According to DFT (PBEsol), Tl₅CuY in P4/mmm has a formation energy of -0.08 eV per atom. At the HSE06 hybrid DFT level, Ge₂Se₃S in Fmm2 shows a formation energy of 0.04 eV per atom. According to r2SCAN+D3(BJ), wolframite-type NbScO₄ has a formation energy of -3.39 eV per atom. Experiment gives BaO (NaCl type, Fm-3m) a formation enthalpy of -553.5 kJ/mol (298 K). At the r2SCAN+D3(BJ)-ATM level, BaO in P63mc shows a formation energy of -2.70 eV per atom. At the r2SCAN+D3(BJ) level, TaAgAl in I4mm shows a formation energy of -0.05 eV per atom. According to DFT-LDA, BaAs₃ in P2₁/c (remark: doubtful: it includes the strain energy of another functional's geometry) has a formation energy of -0.59 eV per atom. According to AM05, Hg₄SSeTe₂ in I4̄2m has a formation energy of -0.16 eV per atom. At the WC level, In₅N₂PSb₂ in Imm2 (remark: doubtful: it includes the strain energy of another functional's geometry) shows a formation energy of 0.08 eV per atom. According to rVV10, Re₂S₃Se in Pm has a formation energy of -0.37 eV per atom. According to SCAN, Ga₈PdNi₃ in Pm3̄m (remark: doubtful: it includes the strain energy of another functional's geometry) has a formation energy of -0.39 eV per atom. At the r2SCAN meta-GGA level, Ga₄P₂AsSb in P4̄2m shows a formation energy of -0.37 eV per atom. According to HSE06 hybrid DFT, InPt₅Si in P4/mmm (remark: doubtful: it includes the strain energy of another functional's geometry) has a formation energy of -0.71 eV per atom. According to SevenNet-l3i5 (machine-learned potential), Cs₃O₄F in I4/mmm has a formation energy of -1.31 eV per atom. According to r2SCAN meta-GGA, Pt2AgB in P-3m1 has a formation energy of -0.13 eV per atom. At the MACE-MPA-0 (machine-learned potential) level, Cu₂BaP₄ in Fddd shows a formation energy of -0.29 eV per atom. At the HSE06 hybrid DFT level, PbHg₂Sn₃S₆ in P3̄1m shows a formation energy of -0.25 eV per atom.